Calculated properties

Within r²SCAN+rVV10 on r²SCAN geometries, one impact of a neutral 25 eV Kr atom on p(2×2) asymmetric-dimer model of clean Si(100) (incidence along the surface normal, lateral distance 1.79 Å to an Si atom at the top and 0.84 Å to an Si atom 1.4 Å below the top, slab temperature 0 K) (remark: not checked against measurements; not converged with the k-mesh; one trajectory, not a mean) is found to have a lasting change in total energy on going from the undisturbed target and free incident particle to the relaxed target plus any departed particles at rest of 2.09 eV.